Computed values

compound  symmetry  system  method  remark  N(E) within ~0.4 eV of E_F [states/eV per atom]
MoSiC2  P63mc, hexagonal  -  DFT-r2SCAN  -  0.422
Na2SeO  P4/mmm, tetragonal  neutral Se vacancy, supercell size: 32 atoms  DFT-PBE  doubtful: the average over energy may be far from the value at the Fermi level itself, and can even change the other way  0.497
Cu2SeBr  R3m  Cl substituting for Br, 14.3% Cl  DFT-r2SCAN  -  0.533
MgCuAl2  Cmcm, orthorhombic  -  r2SCAN+D3(BJ)  -  0.254